Simulation summary

intermetallic Mn5Fe2Ni3 (space group No. 123) by DFT-PBEsol -> density of states within about 0.2 eV of the Fermi level 0.970 states/eV per atom, spin polarisation near the Fermi level 15.66 %, largest spin moment on one atom 3.381 μB
intermetallic Y3Cu2Au (space group No. 123) by DFT-HSE06 -> density of states within about 0.2 eV of the Fermi level 0.467 states/eV per atom
intermetallic NaGaBi (space group No. 12) by DFT (LDA) -> density of states within about 0.2 eV of the Fermi level 0.128 states/eV per atom
InAl3N2As2 (space group No. 35) by HSE12s -> density of states within about 0.2 eV of the Fermi level 0.185 states/eV per atom
intermetallic Mo3Pt2Cu3 (space group No. 155) by r2SCAN-L -> density of states within about 0.2 eV of the Fermi level 0.550 states/eV per atom
FeB2 (space group Pmmn), on the lattice of RuB2 by DFT-r2SCAN -> density of states within about 0.2 eV of the Fermi level 0.304 states/eV per atom
intermetallic Hf4RuAg3 (space group No. 123) by DFT-r2SCAN -> density of states within about 0.2 eV of the Fermi level 0.843 states/eV per atom
intermetallic Mn3Co3Ni2 (space group No. 71), ε_biax = +1% in the (100) plane by DFT-HSE06 -> density of states within about 0.2 eV of the Fermi level 0.201 states/eV per atom, spin polarisation near the Fermi level 1.04 %, largest spin moment on one atom 3.675 μB
intermetallic GaSnBi (space group No. 107), ε_biax = +1% in the (100) plane by DFT-HSE06 -> density of states within about 0.2 eV of the Fermi level 0.398 states/eV per atom, mean Fermi velocity 12.95 10⁵ m/s, mean in-plane stress, positive in tension 0.989 GPa
Ag (space group Fm-3m), +0.75% biaxial strain in the (111) plane by LAK -> density of states within about 0.2 eV of the Fermi level 0.276 states/eV per atom, mean Fermi velocity 14.42 10⁵ m/s
intermetallic TaPt3 (space group No. 221) by DFT-r2SCAN -> density of states within about 0.2 eV of the Fermi level 1.220 states/eV per atom, mean Fermi velocity 2.623 10⁵ m/s
Mg3Y2CuAu (space group Amm2) by DFT-PBEsol -> density of states within about 0.2 eV of the Fermi level 0.621 states/eV per atom
Cs2NaNbOBr5 (space group No. 107) by DFT-PBEsol (remark: doubtful: the average over energy may be far from the value at the Fermi level itself, and can even change the other way) -> density of states within about 0.2 eV of the Fermi level 0.465 states/eV per atom
Rh4NiCu (space group P3m1) by SCAN+rVV10 -> density of states within about 0.2 eV of the Fermi level 1.180 states/eV per atom, spin polarisation near the Fermi level -4.48 %, largest spin moment on one atom 1.012 μB
LuCu2Si (space group Cmcm), +2% biaxial strain in the (100) plane by LDA (VWN) -> density of states within about 0.2 eV of the Fermi level 0.399 states/eV per atom
intermetallic TiCoCu (space group No. 107), ε_biax = +1.6% in the (001) plane by DFT-r2SCAN -> density of states within about 0.2 eV of the Fermi level 0.662 states/eV per atom, mean Fermi velocity 2.476 10⁵ m/s, spin polarisation near the Fermi level -48.62 %, largest spin moment on one atom 1.295 μB, energy relative to the unstrained cell 4.902 meV/atom, mean in-plane stress, positive in tension 3.888 GPa